DFT results

r2SCAN meta-GGA predicts that BaAuGa2 (space group R-3m) has a density of states within about 0.2 eV of the Fermi energy of 0.631 states/eV per atom and an avg. Fermi velocity vF of 4.787 10⁵ m/s. DFT (PBEsol) gives SrMgGe3(001) (space group Cmcm) (film 6.1 angstroms in thickness) (remark: doubtful) a density of states within about 0.2 eV of the Fermi energy of 0.440 states/eV per atom.